DFT results

Compound; Method; Remark; Inverse areal capacitance of the interface with ions held fixed [m²/F]; Interface contribution to EOT (frozen ions) [angstrom]
Fd3̄m C(111)/Fm3̄m CoSi₂(111) junction; r2SCAN+rVV10; "an idealized interface; this method failed its lab check"; -3.2; -1.1